When NbSbO5 (Cmc21, orthorhombic) is calculated with SevenNet-0 (machine-learned potential), the energy of formation is -1.9 eV/atom.
We ran PET-OMAD-S (machine-learned potential) on SnPbPBr (P2/m, monoclinic) and found that its energy of formation is -0.4 eV/atom.